| formula | space group | case | theory | result |
|---|---|---|---|---|
| Ga4CoCa | P21/m | neutral interstitial calcium, 24 atoms per supercell | r²SCAN | DOS near EF (about ±0.4 eV) 0.394 states/eV per atom |
| LiScIrSb | F-43m | - | r²SCAN | formation energy -0.89 eV atom⁻¹ |
| AuCu3 | P63/mmc | Co substituting for Cu, 1 in 18 | BEEF-vdW | spin polarization P close to the Fermi level -24.36 %; largest atomic spin magnetic moment 1.452 μ_B |
| Ta3HfC2 | P-3m1 | niobium incorporated on the hafnium sublattice, 1/6 substitution | r2SCAN+SOC | DOS near EF (about ±0.4 eV) 0.435 states/eV per atom |